Q: What does HSE06 give for C on O's site next to La on Hf's site in HfO2 in Pca21 (charge 0, spin 1/2, on the O site with 4 Hf at a mean 2.18 Å, about C1 symmetry, nucleus: Hf with 7 O at 1.99 to 2.61 Å and 1 C at 2.14 Å, 2.14 Å from the atom with the most spin) (remark: the electron may be partly the host's own)?
A: The N↑ − N↓ in the atom's Voronoi cell is 0.001 electrons and the d contribution to the site's PAW-sphere spin magnetisation is -0.001 electrons.

Q: What does PBEsol on HSE06 geometries give for a Cl substitutional on C complexed with an As substitutional on Si (Cl$_{\mathrm{C}}$–As$_{\mathrm{Si}}$) in 4H-SiC (4H polytype, charge -1, spin 1/2, on the hexagonal site of C and the hexagonal site of Si, about C1 symmetry, nucleus: Si with 4 C at 1.88 to 1.89 Å, 2.67 Å from the atom with the most spin)?
A: The N↑ − N↓ in the atom's Voronoi cell is 0.050 electrons.